Simulation summary

[RPBE//rev-vdW-DF2] O2* dissociation to 2 O* on Ru(0001) pre-covered with 5.9 Cl atoms/nm², 1.02 nm² cell: forward activation barrier from the adsorbed reactant = 0.05 eV, activation barrier for the back reaction starting from separately adsorbed products = 3.26 eV
[optB88-vdW//rev-vdW-DF2] Rh(CH2CHCH2)(CO)2* → Rh(CH2CHCH2)(CO)* + CO* on Rh(100) (remark: the same calculation in rev-vdW-DF2 missed its lab check; it probably has a faster way to split): forward activation barrier from the adsorbed reactant = 0.09 eV, Ea,app (from the gas-phase reactant) = -3.50 eV
[optB88-vdW//rev-vdW-DF2] dissociation of adsorbed AlH3(N(CH3)3) into adsorbed AlH3 and adsorbed N(CH3)3 on Ir(111) with 6.8 Cl nm⁻² preadsorbed, 1.03 nm² cell (remark: the same calculation in rev-vdW-DF2 missed its lab check on clean surfaces' barriers; an adsorbed state may be short-lived; it may split as it lands; only an estimate, as no saddle converged): forward activation barrier from the adsorbed reactant = 2.03 eV